First-principles data

MoW3Se7Te in Pm, monoclinic, chlorine-on-selenium substitution (site 5 of 7), 1 in 28 / r²SCAN+D3(BJ) / unit-cell edge length a 5.755 angstrom / b lattice parameter 3.327 angstrom / unit cell dimension c 13.21 angstrom / ⟨d⟩ from the doped site to its 3 NNs 2.488 angstrom / relative change in volume per atom -0.379 %
intermetallic Sc3RhNi2Sn3 in P-62m, hexagonal / PBEsol+DMFT / calculated energy band gap 0.00 eV
Ag3I2ClBr6 in C2/m / DFT (PBEsol) / volume 29.0 Å³ per atom
KCdSbCl6 in P312, (11-20) surface, 3.4 Å film / r²SCAN+SOC (remark: doubtful: it includes the strain energy of another functional's geometry) / surface energy σ 0.22 J m⁻²
magnesium mercury iodide MgHgI2 in R-3m, rhombohedral, (11-20)-oriented surface, 10.2 Å film / AM05 / E_vac − E_CBM 2.48 eV
MoInO4 in Cmmm, (010) surface, 6.8 Å film / PBEsol+DMFT / long-time d-shell moment in the paramagnet (maximum over sites) 0.676 Bohr magnetons / maximum short-time (τ = 0) d-shell moment 1.668 Bohr magnetons / quasiparticle mass enhancement 1.638
RbAgH2Br4 in I222, (010) surface, 4.0 Å film / HSE06 hybrid DFT / calculated energy band gap 4.68 eV
Hg2SeTe in Pmn2_1, orthorhombic / DFT-LDA (remark: doubtful: it includes the strain energy of another functional's geometry) / ΔE_f -0.17 eV/atom
TaW3Se8 in Pmm2 / r²SCAN+D3(BJ) / DOS near E_F (about ±0.4 eV) 0.258 states/eV per atom
rhombohedral GaLaO3 in R-3c, rhombohedral, neutral lanthanum vacancy defect, 30-atom cell, from the pure elements / PET-OMat-S (machine-learned potential) / formation energy E_f 12.13 eV
SnGeO2 in Pc / rev-vdW-DF2 / excess enthalpy over a mechanical mixture of Pca21 GeO and Pca21 SnO -10.46 meV atom⁻¹
ZnCuAgGeTe4 in I-4, tetragonal, gold-on-silver substitution, 1 in 4 / WC / DOS near E_F (about ±0.4 eV) 0.208 states/eV per atom